First-principles data

With LAK on r²SCAN geometries, we obtain for an O atom (bonded to 3 In; to 3 In and 1 Ga without the defect; 2.35 Å from the defect) at an O vacancy (charge +2; the missing O was bonded to 4 In; nearest metals In at 2.1 Å, In at 2.2 Å, In at 2.4 Å, In at 2.6 Å and In at 3.5 Å) in amorphous indium gallium oxide with an atomic In:Ga ratio of 3:1 (remark: such values missed their lab check; a learned potential made the glass; the structure isn't a minimum in HSE06) an oxygen-17 quadrupolar coupling C_Q of 3.46 MHz.

Calculations on S substituting for O paired with a vacancy on the Ga sublattice (S_O–V_Ga) in β-Ga2O3 (4 O around the Ga site (mean 1.84 Å) and 3 Ga around the O site (mean 1.87 Å), M = 1 μ_B for charge 0, 0 μ_B for charge -1) with HSE06 (remark: the same atoms are lower as another defect; such barriers missed their lab check, and real ones can be far lower) yield a classical electron trapping barrier from configuration-coordinate potential energy curves, defect charge 0 before capture of 0.00 eV and a Marcus electron-capture barrier, q = 0 of 0.00 eV.

Calculations on a Ga atom (bonded to 4 O; 2.49 Å from the defect) at an O vacancy holding two H (charge +2; as one H on metal and a hydroxyl; the missing O was bonded to 3 In and 1 Ga; nearest metals In at 2.1 Å, In at 2.2 Å, Ga at 2.4 Å, In at 2.4 Å and Ga at 3.7 Å) in In-Ga-Zn oxide (amorphous, 3:2:1 metal atomic ratio) with r2SCAN (remark: not checked against measurements; a learned potential made the glass; without the cell's charged background, about 0.2 eV higher per unit of positive charge; with the core hole its sign may differ) yield an initial-state Ga 1s core-level shift (CLS) from the mean Ga binding energy in the defect-free film of -0.10 eV and an initial-state Ga 1s core-level binding energy shift relative to the same atom in the defect-free structure of 0.44 eV.

Calculations on SiH2I2* → SiH2I* + I* on the Si-terminated C54 TiSi2(111) surface with 5.9 I/nm² preadsorbed (supercell area of 1.36 nm²) with rev-vdW-DF2 (remark: this method missed its lab check on clean surfaces' barriers; the surface itself rearranges; the layer has a lower arrangement that the search missed) yield an activation barrier for the back reaction starting from separately adsorbed products of 1.33 eV.